We ran DFT (r2SCAN) on CsK₃Te₂Cl₈I₄ [#115] (remark: doubtful: the cell and its end members may not have kept one structure) and found that its alloy formation enthalpy from the I4/mmm parent compounds Cs₂TeCl₄I₂ and K₂TeCl₄I₂ is 3.790 meV per atom.